{"compound": "BaLa2Te4", "space_group": "Cmcm", "system": "Te-site Bi (next to 2 Ba and 2 La), on 1 of 16 sublattice sites", "method": "MS0", "total spin moment m_s of the cell [Bohr magnetons]": 1.001, "maximum local spin moment [Bohr magnetons]": 0.317}
{"compound": "hexagonal perovskite Ba3LaRu2O9", "system": "O-site Cl (6-fold site), on 1 of 18 sublattice sites", "method": "N12", "total spin moment m_s of the cell [Bohr magnetons]": 5, "maximum local spin moment [Bohr magnetons]": 0.842}
{"compound": "wurtz-kesterite Ag2ZnSiS4", "system": "S-site Bi (site 4 of 4), on 1 of 16 sublattice sites", "method": "mTASK", "total spin moment m_s of the cell [Bohr magnetons]": 0.993, "maximum local spin moment [Bohr magnetons]": 0.351}
{"compound": "α-magnesium sesquicarbide", "system": "Mg-site Re, doped with 4.17% rhenium", "method": "PBEsol", "total spin moment m_s of the cell [Bohr magnetons]": 1, "maximum local spin moment [Bohr magnetons]": 0.274}
{"compound": "2H-silver aluminate", "system": "Al-site Pt, doped with 12.5% platinum", "method": "r2SCAN", "remark": "doubtful", "total spin moment m_s of the cell [Bohr magnetons]": 0.188, "maximum local spin moment [Bohr magnetons]": 0.086}
{"compound": "CuAu-ordered copper indium sulfide", "system": "In-site Te, on 1 of 8 sublattice sites", "method": "PBEsol", "total spin moment m_s of the cell [Bohr magnetons]": 1, "maximum local spin moment [Bohr magnetons]": 0.212}
{"compound": "MgZnO2", "space_group": "C222", "system": "neutral Zn vacancy (site 1 of 2), 24 atoms per supercell", "method": "PBEsol", "total spin moment m_s of the cell [Bohr magnetons]": 2, "maximum local spin moment [Bohr magnetons]": 0.402}
{"compound": "Gd6AsO8", "space_group": "P3", "system": "middle pair", "method": "MS1", "remark": "doubtful", "total spin moment m_s of the cell [Bohr magnetons]": 82.76, "maximum local spin moment [Bohr magnetons]": 6.828}
{"compound": "magnesium acetylide", "space_group": "P4_2/mnm", "system": "Mg-site Cl, on 1 of 16 sublattice sites", "method": "PBEsol+SOC", "total spin moment m_s of the cell [Bohr magnetons]": 0.998, "maximum local spin moment [Bohr magnetons]": 0.311, "largest magnitude of the atomic orbital moment μ_L [Bohr magnetons]": 0.000}
{"compound": "Zn2VO4", "space_group": "Imma", "system": "Zn-site Ga (6-fold site), on 1 of 8 sublattice sites", "method": "r2SCAN", "total spin moment m_s of the cell [Bohr magnetons]": 5, "maximum local spin moment [Bohr magnetons]": 1.065}
{"compound": "Cd4AsSe2I", "space_group": "I-42m", "system": "neutral I vacancy, 32 atoms per supercell", "method": "WC", "remark": "doubtful", "total spin moment m_s of the cell [Bohr magnetons]": 0.108, "maximum local spin moment [Bohr magnetons]": 0.003}
{"compound": "monoclinic Rb2KYF6", "system": "neutral F vacancy (site 2 of 3), 40 atoms per supercell", "method": "r2SCAN", "total spin moment m_s of the cell [Bohr magnetons]": 1, "maximum local spin moment [Bohr magnetons]": 0.051}
{"compound": "Bi2OS2", "space_group": "P4/nmm", "system": "S-site P (1-fold site), doped with 5% phosphorus", "method": "LDA", "total spin moment m_s of the cell [Bohr magnetons]": 1, "maximum local spin moment [Bohr magnetons]": 0.609}
{"compound": "Rb2TiCl4Br2", "space_group": "I4/mmm", "system": "Cl-site Se, on 1 of 16 sublattice sites", "method": "WC", "total spin moment m_s of the cell [Bohr magnetons]": 1, "maximum local spin moment [Bohr magnetons]": 0.684}
{"compound": "magnesium orthovanadate", "space_group": "Cmce", "system": "O-site P (site 1 of 3), on 1 of 16 sublattice sites", "method": "LAK", "total spin moment m_s of the cell [Bohr magnetons]": 1, "maximum local spin moment [Bohr magnetons]": 0.381}
{"compound": "tetragonal BiOBr", "space_group": "P4/nmm", "system": "neutral Br vacancy, 24-atom cell", "method": "HSEsol", "remark": "doubtful", "total spin moment m_s of the cell [Bohr magnetons]": 0.250, "maximum local spin moment [Bohr magnetons]": 0.015}